Calculated properties

Crystal & Symmetry & Case & Theory & Remark & Result \\
\hline
W7Cr6 & R-3m & - & MACE-MPA-0 (machine-learned potential) & - & elastic stiffness coefficient c$_{44}$ 98.64 GPa; Voigt-Reuss-Hill Poisson ratio ν$_{VRH}$ 0.336; longitudinal sound velocity v$_{l}$ (polycrystalline) 5.215 km s⁻¹; polycrystalline transverse sound velocity 2.590 km s⁻¹; elastic-constant Debye temperature T$_{D}$ 358.9 K \\
AsPSe$_{3}$ & No. 12 & - & LDA & doubtful: it includes the strain energy of another functional's geometry & E$_{mix}$ (ref. P$_{2}$Se$_{3}$ and As$_{2}$Se$_{3}$, both C2/m) -0.417 meV/atom \\
Al$_{5}$Ru$_{6}$Ti & No. 139 & - & vdW-DF-cx & - & DOS within ~0.4 eV of E$_{F}$ 0.706 states/eV per atom \\
Sn$_{5}$AuSb$_{4}$ & No. 139 & (100) surface plane, 6.4 Å film & optB88-vdW & doubtful: it includes the strain energy of another functional's geometry & γ$_{surf}$ 0.49 J m⁻² \\
PdLi$_{2}$I$_{6}$ & No. 162 & freestanding sheet, 1 layer & HISS+SOC & - & computed minimum vertical band gap 1.385 eV \\
L12 Pd$_{3}$V & - & Y atom occupying a vanadium lattice site (Y$_{\mathrm{V}}$), 1 in 8 & PBEsol & - & DOS within ~0.4 eV of E$_{F}$ 0.903 states/eV per atom; electron spin polarization in an energy window around E$_{F}$ 67.96 %; net μ$_{spin}$ per cell 7.372 μB; max. atomic spin moment m$_{s}$ 1.373 μB \\
fluorite-type In$_{2}$Au & - & Sr atom occupying an In lattice site (Sr$_{\mathrm{In}}$), 1 in 16 & r²SCAN & - & ΔE$_{sub}$ -0.54 eV \\
AlPS4 & C2/m & neutral S vacancy (3-fold site), 48-atom cell, from the pure elements & r2SCAN+D3(BJ) & - & formation energy E$_{f}$ 1.56 eV \\
Pd$_{4}$Sr$_{2}$As$_{3}$ & No. 119 & - & r2SCAN+D3(BJ)-ATM & - & cell volume per atom 20.6 Å³/atom \\
Cu$_{4}$Au$_{5}$ & - & film with its surfaces parallel to the (001) planes, about 7 Å thick, with Li for the outermost Au & r²SCAN & doubtful & DOS within ~0.2 eV of E$_{F}$ 0.282 states/eV per atom \\
ZnHg$_{2}$SeTe$_{2}$ & No. 8 & (010) surface plane, 4.4 Å film & HSE06 & - & computed band gap 2.31 eV \\
TiZrThO$_{6}$ & No. 8 & - & r2SCAN+rVV10 & - & computed minimum vertical band gap 3.846 eV \\
InV$_{4}$C$_{2}$As & No. 187 & (11$\bar{2}$0) surface plane, 7.6 Å film & rev-vdW-DF2 & - & DOS within ~0.2 eV of E$_{F}$ 0.879 states/eV per atom \\
ordered Ge$_{0.6875}$Si$_{0.3125}$ & No. 8 & Sb atom occupying a Ge lattice site (Sb$_{\mathrm{Ge}}$) (site 8 of 11), 1 in 33 & HSE06 & doubtful & computed maximum gap around the Fermi energy 0.806 eV \\
Al$_{5}$In$_{2}$As$_{6}$Sb & No. 8 & Sn atom occupying an Al lattice site (Sn$_{\mathrm{Al}}$) (site 1 of 5), 1 in 10 & r2SCAN-L & doubtful: it includes the strain energy of another functional's geometry & ΔE$_{sub}$ 1.70 eV \\
MnYGe & No. 62 & Zn atom occupying a Mn lattice site (Zn$_{\mathrm{Mn}}$), 1 in 8 & HSE06 & - & DOS within ~0.4 eV of E$_{F}$ 0.430 states/eV per atom; electron spin polarization in an energy window around E$_{F}$ -7.78 %; net μ$_{spin}$ per cell 2.616 μB; max. atomic spin moment m$_{s}$ 4.103 μB \\
GaIr$_{2}$Ca$_{2}$ & No. 71 & - & PBEsol & - & cell volume per atom 19.9 Å³/atom \\
ordered Mg$_{0.25}$Zn$_{0.75}$S & No. 215 & As atom occupying a S lattice site (As$_{\mathrm{S}}$), 1 in 16 & PBEsol & - & net μ$_{spin}$ per cell 0.997 μB; max. atomic spin moment m$_{s}$ 0.281 μB \\
Ni$_{3}$Pd$_{2}$GeSi$_{3}$ & No. 38 & (010) surface plane, 10.7 Å film & vdW-DF3-opt2 & doubtful: it includes the strain energy of another functional's geometry & γ$_{surf}$ 1.70 J m⁻² \\
InNiLa$_{3}$SbS$_{6}$ & No. 1 & middle pair & HSE06 & not the ground state; doubtful: it includes the strain energy of another functional's geometry & pair interaction energy E$_{int}$ (negative values indicate attraction) -2.691 eV \\
Ba2FeNbO6 & P4/mmm & - & r²SCAN & not the ground state & DOS within ~0.4 eV of E$_{F}$ 0.138 states/eV per atom; electron spin polarization in an energy window around E$_{F}$ -52.08 %; max. atomic spin moment m$_{s}$ 3.928 μB \\
CuNi$_{2}$ & No. 141 & - & r2SCAN+rVV10 & - & magnetization M 0.39 μB per atom \\
NaO$_{3}$Cl & No. 198 & Mg atom occupying a Na lattice site (Mg$_{\mathrm{Na}}$), 1 in 8 & PBEsol & - & net μ$_{spin}$ per cell 1 μB; max. atomic spin moment m$_{s}$ 0.077 μB \\
CoV$_{7}$ & No. 229 & Ti atom occupying a vanadium lattice site (Ti$_{\mathrm{V}}$) (next to 8 V), 1 in 28 & r2SCAN+rVV10 & - & ΔE$_{sub}$ 0.55 eV \\